Within M06-2X, YP5 (P2_1/m, #11) (+1% [100] uniaxial strain) is found to have a theoretical E_gap of 2.75 eV.